First-principles data

Crystal	Symmetry	Case	Theory	Remark	Result
bare m-HfO$_{2}$(001) surface	-	surface O atom (bonded to H and 2 Hf; donating an H bond to Br; 0.1 Å above the adsorbate-free surface's top heavy atom) beside reacted HBr (split into Br (on Hf) and H (on O)), coverage 0.95 × 10¹⁴ cm⁻²	r²SCAN on r²SCAN+rVV10 geometries	the surface is metastable, as it has a lower form; other products may be lower	Bader charge on O in the ground state -1.32 e; Bader charge of O with the core hole (hole charge included) -0.81 e
gaseous TaF2(OH)	-	name: difluoro(hydroxo)tantalum	B2GP-PLYP-D3(BJ)//ωB97X-D3(BJ)	not checked against measurements	IE_v 7.57 eV; adiabatic IP 7.48 eV; adiabatic electron affinity 0.48 eV; VDE of the anion 1.08 eV
Si-substituted rutile TiO$_{2}$ (1 Si_Ti per 8-f.u. cell)	-	epitaxial (110) film fully strained on a SnO$_{2}$ substrate, P1 phase, parent rutile axes a ≤ b	DFT-LDA	not checked against measurements; for one orientation of the dopants; undoped rutile TiO2 comes out much too soft; includes local shifts around the defects	average polar displacement of Ti along a 0.012 Å; mean polar off-centring of titanium along the b axis 0.043 Å; average c-axis polar displacement of titanium atoms 0.076 Å
rhombohedral Pb$_{2}$ZrTiO$_{6}$ (PZT 50/50)	#160	lanthanum dopant on a lead site, Wyckoff 3a site, 9-fold coordinated by O, mean neighbour distance 2.77 Å	DD-RSH-CAM	-	d$_{min}$(La–O), q = +1 2.48 Å; La dopant offset from the lattice site at q = +1 0.12 Å; d$_{min}$(La–O), q = 0 2.47 Å; La dopant offset from the lattice site at q = 0 0.14 Å
Cu adatom on Au(111)	-	-	DFT (PBEsol)	the same calculation in r2SCAN+rVV10 missed its lab check on barriers	adatom migration barrier for hopping in the most favourable direction 0.136 eV
Ir	Fm-3m	free-standing 3.11 nm thick (111) film, 14 atomic layers, with 7.8 H atoms/nm² adsorbed in an ordered layer on the top face, 300 K, current along [10-1]	PBEsol + non-self-consistent spin-orbit coupling on rescaled r²SCAN geometries	not checked against measurements	G$_{ball}$/W 55.6 G₀/nm; ballistic conductance normalised to cross-sectional area 1.39 ×10¹⁵ S/m²; area-normalized ballistic conductance relative to bulk 0.716; σ/σ$_{bulk}$ (same constant τ) 0.530; ballistic conductance ratio G/G$_{clean}$ (same crystallographic direction) 0.820
B-Ta2O5	C2/c	C on O's site, on the 8f site with 2 Ta neighbours at a mean 1.92 Å	DFT (r2SCAN)	this charge state isn't settled	d$_{min}$(C–O), q = +6 1.27 Å; C dopant offset from the lattice site at q = +6 1.59 Å; d$_{min}$(C–O), q = +4 1.27 Å; C dopant offset from the lattice site at q = +4 1.65 Å; d$_{min}$(C–O), q = +1 1.32 Å; C dopant offset from the lattice site at q = +1 0.86 Å
AlN(10-10), with one NH2 on each top Al and one H on each top N	-	band of the symmetric C-H stretch of CH3 bonded to N (5 modes per cell) at the reacting site after the step N-H* + Hf(NMe2)4 → N-Hf(NMe2)3* + HNMe2, 0.9 nm² cell	r²SCAN+rVV10	noisy force constants; the product may have lower forms	harmonic wavenumber of the lowest mode in the band 2891 cm^-1; harmonic vibrational frequency of the band's highest mode 2921 cm^-1; harmonic wavenumber ν̃ probed by a surface-normal electric field 2914 cm^-1; ν̃_harm for in-plane polarised light 2907 cm^-1
N on O's site in amorphous In-Ga-Zn oxide (In:Ga:Zn = 1:4:1)	-	at an O site originally bonded to Ga at 1.85 Å, Ga at 1.90 Å, Ga at 2.13 Å, Zn at 2.20 Å	DD-PBE0	a learned potential made the glass; not checked against measurements, and a related check on crystals missed; a single hole may be bound too weakly; one site in one model; includes a lasting rearrangement of the glass	(+/0) thermodynamic transition level below the conduction band edge 1.13 eV; (+/0) thermodynamic transition level above the valence band edge 2.89 eV
an O vacancy in amorphous In2O3	-	180-atom sample no. 5, Fermi level at the conduction band minimum, against ½O2	HISS	a learned potential made the glass; not checked against measurements	lowest defect formation energy over all sites, charge state +2 1.53 eV; lowest defect formation energy over all sites, charge state 0 2.54 eV
amorphous SiO2	-	over 5 cells of 108 atoms	r²SCAN+rVV10	a learned potential made the glass	density 2.27 g/cm³
the reaction Mo(NH)F4* → Mo(HF)NF3* on Mo/N-terminated β-Mo2N(001)	-	-	harmonic transition-state theory on RPBE//rev-vdW-DF2	-	log10 k$_{f}$(200 °C) in s⁻¹ 2.2; log10 k$_{f}$(300 °C) in s⁻¹ 4.1; log10 k$_{f}$(400 °C) in s⁻¹ 5.5; log10 of the reverse rate coefficient in s⁻¹ at 300 °C 11.8